Relaxed structures from a DFT study of these cases:
- interstitial C in W (Pm-3n)
- a neutral W vacancy in W (Pm-3n); the lowest of the inequivalent W sites
- C trapped at a vacancy in W (Pm-3n); the lowest of the inequivalent W sites
- C migration by the interstitial mechanism in W (Pm-3n)

They can include metastable forms, forms that only their symmetry keeps from distorting, and reference structures, such as a clean host or a free molecule. Many lattices were held, and may come from another functional. Learned potentials proposed many of the starting structures, and made any amorphous part.

A supercell (1 C and 128 W atoms), relaxed in r2SCAN:
129
Lattice="10.1211 0 10.1211 0 10.1211 10.1211 -10.1211 0 10.1211" pbc="T T T"
W -1.258 0.005 2.53
W 1.274 0.022 2.527
W 0.007 2.539 3.785
W -5.058 0.003 5.065
W 0.003 0.014 5.055
W -2.53 1.272 5.067
W 2.538 1.267 5.054
W 0.001 2.538 6.318
W -6.325 0.001 7.592
W -3.797 0.006 7.599
W -1.264 0.01 7.587
W 1.266 0.012 7.584
W 3.795 0.003 7.594
W -2.537 2.535 7.608
W 2.527 2.538 7.582
W -1.272 5.062 7.595
W 1.258 5.066 7.584
W 0.006 2.542 8.846
W -5.051 2.514 8.872
W 5.05 2.53 8.876
W -0.002 7.598 8.86
W 0.018 0.008 10.12
W -2.467 1.246 10.119
W -7.602 1.28 10.103
W 2.539 1.286 10.121
W 7.582 1.259 10.131
W -2.529 3.791 10.139
W 2.529 3.811 10.116
W -5.117 5.023 10.145
W -0.003 5.07 10.119
W 5.046 5.059 10.123
W -2.538 6.318 10.129
W 2.528 6.34 10.118
C -6.324 3.487 11.074
W 0.031 2.537 11.374
W 5.063 2.526 11.403
W 0.002 7.603 11.386
W -4.786 2.344 11.463
W 2.544 2.533 12.649
W -7.536 2.557 12.61
W 1.272 5.068 12.643
W 2.53 7.599 12.648
W 1.28 0.003 12.656
W -2.438 2.516 12.704
W 7.594 2.529 12.661
W -6.325 5.08 12.669
W -3.766 5.059 12.679
W -1.249 5.071 12.652
W 3.796 5.062 12.652
W 6.317 5.053 12.66
W -2.533 7.592 12.651
W 0.022 2.534 13.91
W 5.061 2.527 13.93
W -5.063 7.594 13.915
W 0.001 7.606 13.912
W 5.057 7.582 13.921
W -5.017 2.495 13.977
W 0.007 -0.001 15.189
W -2.516 1.26 15.203
W 2.536 1.267 15.184
W -7.588 3.789 15.156
W -2.523 3.797 15.199
W 2.532 3.799 15.169
W 7.588 3.794 15.194
W -10.118 5.063 15.181
W -5.056 5.057 15.184
W -0.002 5.073 15.167
W 5.06 5.057 15.191
W -7.589 6.327 15.184
W -2.532 6.331 15.184
W 2.533 6.332 15.174
W 7.588 6.322 15.196
W -2.532 8.861 15.183
W 2.531 8.86 15.176
W 5.066 10.111 15.193
W -0.009 2.537 16.437
W -5.062 7.595 16.443
W -0.008 7.608 16.439
W 5.059 7.585 16.449
W -5.062 2.531 16.477
W 5.053 2.532 16.474
W 1.265 0.009 17.717
W -2.549 2.53 17.719
W 2.507 2.532 17.686
W -6.336 5.067 17.707
W -3.813 5.066 17.714
W -1.29 5.073 17.699
W 1.232 5.091 17.655
W 3.78 5.063 17.709
W 6.314 5.059 17.734
W -7.594 7.596 17.713
W -2.538 7.599 17.71
W 2.523 7.602 17.702
W 7.587 7.586 17.725
W 6.322 10.115 17.724
W -0.065 2.528 18.955
W -5.068 7.593 18.977
W -0.016 7.613 18.971
W 5.053 7.587 18.977
W 2.254 3.871 20.058
W 0.006 0.018 20.247
W -2.562 3.785 20.248
W -0.092 5.113 20.229
W -2.553 6.322 20.246
W 2.483 6.388 20.208
W -2.52 8.846 20.248
W 7.591 8.849 20.248
W -7.583 8.882 20.242
W 2.531 8.885 20.241
W -5.036 10.095 20.242
W 5.063 10.114 20.248
W -0.002 2.549 21.503
W -5.064 7.578 21.511
W -0.008 7.609 21.509
W 5.057 7.567 21.5
W -1.28 5.063 22.782
W 1.235 5.089 22.772
W -2.528 7.577 22.784
W 2.527 7.595 22.768
W -6.309 10.118 22.773
W -3.765 10.063 22.801
W -1.24 10.109 22.784
W 3.806 10.118 22.775
W 6.331 10.116 22.777
W 0.001 7.594 24.042
W -2.524 8.849 25.318
W 2.532 8.853 25.306
W 0 7.594 26.573
W -1.266 10.119 27.842

A supercell (1 C and 127 W atoms), relaxed in r2SCAN:
128
Lattice="10.1211 0 10.1211 0 10.1211 10.1211 -10.1211 0 10.1211" pbc="T T T"
W -1.017 0 2.504
W -0.002 2.563 3.807
W -5.036 0 5.05
W -2.503 1.269 5.053
W 2.542 1.31 5.082
W 0.005 2.528 6.337
W -6.319 0.002 7.582
W -1.26 0.003 7.585
W 1.266 0 7.582
W -2.527 2.528 7.589
W 2.533 2.53 7.592
W -1.265 5.061 7.589
W 1.264 5.062 7.59
W 0.005 7.596 8.838
W -5.063 2.528 8.853
W 0 2.53 8.861
W 5.07 2.529 8.858
W -10.077 0 10.141
W -5.082 0 10.131
W -0.005 0.001 10.123
W 5.082 0.001 10.135
W -7.593 1.272 10.113
W -2.544 1.264 10.125
W 2.536 1.263 10.124
W 7.617 1.266 10.133
W -2.54 3.793 10.122
W 2.529 3.788 10.121
W -5.063 5.06 10.125
W -0.003 5.058 10.121
W 5.057 5.063 10.124
W -2.529 6.326 10.124
W 2.525 6.314 10.124
W -0.014 7.566 11.347
W -5.086 2.521 11.385
W -0.006 2.528 11.389
W 5.074 2.527 11.388
W 6.456 0 12.649
W -7.632 2.513 12.649
W -6.329 5.063 12.65
W 3.79 5.068 12.648
W -6.572 0.027 12.651
W -3.926 0.002 12.652
W 1.264 -0.001 12.652
W 3.842 0.002 12.653
W -2.553 2.515 12.651
W 2.535 2.528 12.651
W 7.612 2.522 12.652
W -1.274 5.048 12.654
W -3.801 5.052 12.653
W 1.262 5.069 12.65
W 6.317 5.069 12.652
W -2.508 7.592 12.656
W 2.473 7.647 12.656
C 1.25 9.269 13.493
W -5.086 2.523 13.916
W -0.007 2.523 13.911
W 5.075 2.525 13.912
W -0.016 7.519 13.922
W -5.043 7.598 13.914
W 5.017 7.599 13.914
W 0.057 10.114 15.126
W -0.009 0.001 15.173
W -2.547 1.263 15.176
W 2.538 1.267 15.177
W -7.595 3.816 15.178
W -2.543 3.789 15.182
W 2.532 3.787 15.18
W 7.59 3.798 15.178
W -0.005 5.039 15.19
W -5.066 5.061 15.179
W 5.058 5.061 15.179
W -7.591 6.344 15.176
W -2.535 6.321 15.186
W 2.526 6.315 15.191
W 7.579 6.33 15.178
W -2.489 8.856 15.173
W 2.541 8.852 15.243
W 5.037 10.118 15.179
W -5.062 2.528 16.447
W -0.001 2.525 16.441
W 5.072 2.527 16.442
W -5.05 7.596 16.444
W 0.003 7.581 16.46
W 5.063 7.588 16.451
W -1.262 0.002 17.712
W 1.269 0.001 17.706
W -2.528 2.526 17.715
W 2.535 2.53 17.707
W -6.325 5.063 17.712
W -3.797 5.06 17.712
W -1.266 5.058 17.715
W 1.264 5.054 17.718
W 3.797 5.059 17.714
W 6.326 5.061 17.712
W -7.589 7.59 17.703
W -2.528 7.593 17.713
W 2.533 7.583 17.731
W 7.595 7.594 17.713
W -3.79 10.119 17.703
W 3.803 10.12 17.722
W 6.33 10.119 17.721
W 0.006 2.529 18.968
W -5.061 7.594 18.974
W -0.003 7.594 18.987
W 5.071 7.591 18.981
W -2.528 3.798 20.245
W 2.524 3.806 20.242
W -0.006 5.065 20.243
W -2.541 6.331 20.245
W 2.531 6.333 20.247
W -7.588 8.843 20.209
W -2.546 8.859 20.247
W 2.537 8.861 20.25
W 7.616 8.855 20.249
W 0.003 2.538 21.503
W -5.087 7.599 21.505
W -0.009 7.596 21.508
W 5.078 7.598 21.51
W -1.273 5.069 22.772
W 1.26 5.068 22.771
W -2.557 7.602 22.773
W 2.537 7.601 22.771
W -1.315 10.119 22.772
W -0.009 7.596 24.03
W -0.002 5.07 25.304
W -2.55 8.857 25.295
W 2.539 8.865 25.297
W -0.002 7.596 26.552
